Simulation summary

Within PBEsol on HSE06 geometries, S on O's site next to interstitial Cu in monoclinic HfO2 in P21/c (charge 0, spin 1/2, on the O site with 3 Hf at a mean 2.08 Å, about C1 symmetry, nucleus: Cu with 2 O at 1.98 to 2.31 Å, 1 S at 2.20 Å and 4 Hf at 2.65 to 2.84 Å, part of the defect and with the most spin) (remark: this charge is never the stable one) is found to have a N↑ − N↓ in the atom's Voronoi cell of 0.260 electrons.